Simulation summary

Formula  Space group  Method  Color coordinate L*  CIE a*  Colour coordinate b*  C*
BaNi₅Ga₃  Cmcm, orthorhombic  r2SCAN meta-GGA  81  1  7  8
WNi₂Pt₆  C2/m, monoclinic  r2SCAN meta-GGA  86  0.00  2  2
SrAgIn₄  Cmcm, orthorhombic  r2SCAN meta-GGA  88  0.00  3  3
SrCa₃Pd  Amm2, orthorhombic  r2SCAN meta-GGA  85  0.00  14  14
Mg₂Pd₃Au  Cmmm, orthorhombic  r2SCAN meta-GGA  80  2  3  4
MoNiPt₂  Pmmm, orthorhombic  r2SCAN meta-GGA  86  -2  -1  2
BiMn₆O₈(PO₄)  F4̄3m, cubic  r²SCAN+U  52  -11  5  12
Cr₂N  I4₁/amd, tetragonal  r2SCAN meta-GGA  73  -4  3  5
Ca3Pd9AuB2  P-3m1  r2SCAN meta-GGA  81  0.00  3  3
Sc₃N₂S  P6₃/mmc, hexagonal  r2SCAN meta-GGA  53  17  5  18
HfPdPtZn  I4̄m2, tetragonal  r2SCAN meta-GGA  77  1  0.00  1
Ba₂Sr₂Pt  P4/mmm, tetragonal  r2SCAN meta-GGA  80  -1  35  35
La₃Pd₂Cu₉  Immm, orthorhombic  r2SCAN meta-GGA  77  3  3  4
ordered Sr₂.₅Ca₀.₅Zn₂  P4/mmm, tetragonal  r2SCAN meta-GGA  82  3  2  4
NbIr₃In₂  P4/mmm, tetragonal  r2SCAN meta-GGA  79  -1  5  5
Ca₅Pd₃  I4/mcm, tetragonal  r2SCAN meta-GGA  78  6  7  9